First-principles data

Crystal; Symmetry; System; Theory; Remark; Result
ordered Sc0.125Al0.875N; Cm; Cr incorporated on the Sc sublattice, ordered alloy, chemical potentials referenced to the elemental phases; r2SCAN with HSE06 band edges; not checked against measurements; "defect formation energy E^f for a mid-gap Fermi level 2.54 eV; ground-state defect charge for E_F − E_V = E_g/2 1 e"
initially bare monoclinic ZrO2 (-111) surface after exchanging 6.8 O nm⁻² for 2 Cl apiece; -; reaction O(surface) + 2 HCl(g) → 2 Cl(surface) + H2O(g), 1.33 nm² supercell; rev-vdW-DF2//r2SCAN+rVV10; "not checked against measurements; a rebuilt layer, which a real surface needn't reach"; "average reaction energy from zero to this coverage -0.74 eV; incremental reaction energy, averaged from 5.3 per nm² up to this coverage 0.15 eV"
ZrSi2; Cmcm; W on Si's site, the 4c Si site whose nearest neighbor is Si at 2.60 Å; RPBE; not checked against measurements; "ΔE_f relative to the most stable W site (Zr-rich limit set by E_f = 0 for a native defect) 0.54 eV; ΔE_f relative to the most stable W site (Si-rich limit set by E_f = 0 for a native defect) 4.09 eV; formation energy relative to the most stable W site, at the midpoint of the chemical potential range 1.87 eV"
F⁻ attack on a Sn(OH)3-OSn(OH)3 cluster representing SnO2 with Sn–O bond rupture in aqueous medium; -; 1 further explicit water, etchant at 1 mol/L, a path on which the metal first binds the new group; r2SCAN-D4/SMD//B3LYP-D4; "this method missed its lab check; in ωB97M-V/SMD it lies below a neighboring minimum, so is no barrier from that side; includes the metal's uptake of water; the metal may hold too few waters; with so few waters the separated reactants lie too high, so the etchant seems too reactive; forms with a further bridge, which can be much lower, were left out"; free energy of TS1 (Sn–F formation with H transfer) relative to the isolated reactants at 25 °C -66.0 kJ/mol
an isolated pair of neutral O and Ni atoms; -; lowest electronic state found, the interaction energy over the bare nuclei's repulsion; scalar-relativistic r2SCAN; not checked against measurements; "screening function at an interatomic distance of 0.4 Å 0.109; screening function at an interatomic distance of 0.45 Å 0.0851; screening function at an interatomic distance of 0.5 Å 0.0662; screening function at an interatomic distance of 0.6 Å 0.0410; screening function at an interatomic distance of 0.7 Å 0.0264; screening function at an interatomic distance of 0.8 Å 0.0172"
methyl-terminated OSG (SiCOH) with Me/Si ≈ 0.33 (Si30C10O55H30 cell); -; reaction Si-CH3 + H2O → Si-OH + CH4 of one molecule with one Si-CH3 bond, for one 1.83 Å Si–C bond selected for low transition-state energy, attacked Si coordinated by 3 O and 1 C, leaving C by 3 H and 1 Si, at 109°, 111° and 113° to the breaking bond; PBE0-D3(BJ) on r2SCAN+rVV10 geometries; "the same calculation in r2SCAN+rVV10 missed its lab check on reaction energies; the glass is a bond-switching model"; reaction energy (relative to the gas-phase molecule and pristine glass, by-product in the gas phase, negative if exothermic) -1.13 eV
Pt(MeCp)Me3 adsorbed on bare β-Ga2O3(010); -; coverage 0.73 per nm², intact; rev-vdW-DF2//r2SCAN+rVV10; "not checked against measurements; partly dissociated, with a bond stretched by over 18%; the surface is metastable, as it has a lower form"; E_ad (negative values indicate attraction to the surface) -1.26 eV
gas-phase dissociation AsH2(SMe) → AsH2 + SMe; -; -; PBE0-D3(BJ)//ωB97X-D3(BJ); not checked against measurements; bond dissociation energy D_0 2.45 eV
antipolar orthorhombic (Pbca) HfO2 with Mg on 3.12% of the cation sites and compensating vacancies on 1.56% of the O sites; -; clamped to the polar phase's (111) plane at -2% biaxial strain, in its own lowest orientation, one quasi-random Hf31MgO63 cell; DFT (LDA); not checked against measurements; ΔE vs. polar Pca21 film -21.8 meV per formula unit
beta-trisilicon tetranitride; P63/m; Pt incorporated on the Si sublattice, spin magnetic moments of 1 and 0 μB in charge states +1 and 0, respectively; hybrid DFT (HSE06); such barriers missed their lab check, and real ones can be far lower; "E_b,p (classical, CC diagram, q = 0 before capture) 0.03 eV; Marcus activation energy for hole capture by the defect in charge state 0 0.02 eV"
first transition state in the aqueous cleavage of the Si-N bond of Si(NHSiH3)F2-NHSiH3 (a cluster model of silicon nitride) by water; -; "3 further explicit waters, in pure water, associative path; at this point: Si-O forms"; ωB97M-V/SMD//B3LYP-D4; -; "Wiberg bond order (WBO) of the silicon–nitrogen bond to the leaving group 0.80; q_IAO(central Si) 1.91 e; IAO-derived partial atomic charge on the N being displaced -1.20 e; Si-O Wiberg bond order (forming bond) 0.16"
polar orthorhombic (Pca21) ZrO2 with La on 6.25% of the cation sites and Ta on 6.25% of the cation sites; -; (001) film at -2% biaxial strain, one quasi-random Zr28La2Ta2O64 cell, single domain, axis 1 the long one and 3 along the polarization as counted from fluorite; DFT (PBEsol); not checked against measurements; "elastic stiffness constant C44 79 GPa; elastic stiffness constant C55 85 GPa; elastic stiffness constant C66 128 GPa"